First-principles data

With HSE, we obtain for trigonal Hf3Zr2VN6 (space group P3m1) a calculated bandgap of 0.0 eV.